DFT results

GaBP2 (R3m), (11-20) surface plane, film 5.2 angstroms in thickness by HSE06@PBE -> calculated Eg^dir 1.208 eV
BiPd (P63/mmc) by PW91 -> DOS near EF (about ±0.2 eV) 0.493 states/eV per atom, mean magnitude of the group velocity on the Fermi surface 8.427 10⁵ m/s
BN, (110) film, about 9 Å thick, with Al for the outermost B by r²SCAN -> VBM depth below vacuum 2.9 eV
TaW2N3 (P-6m2), neutral N vacancy (next to 6 W), 24-atom simulation cell by GGA-PBE -> mean radial shift ⟨Δr⟩ of the defect's first neighbours (negative if inward) -0.030 Å, largest displacement magnitude among host-lattice atoms 0.056 Å
Li4SiO4 (Cmcm) by MACE-MPA-0 (machine-learned potential) -> compression modulus 88 GPa
GaAlP2 (P3m1), (11-20) surface plane, film 3.8 angstroms in thickness by optB88-vdW -> EA 3.8 eV
CaAgGaSb2 (P3m1) by GGA-PBEsol -> lattice parameter a 4.527 Å, lattice constant c 7.358 Å
In2Ga2As3Sb (R3m), Fe substituting for Ga (site 2 of 2), 1 in 8 by GGA-PBEsol (remark: doubtful: the moment doesn't fit the electron count, so bands are partly filled on this k-mesh) -> total magnetization of the cell 3.297 μ_B, largest on-site spin moment 2.794 μ_B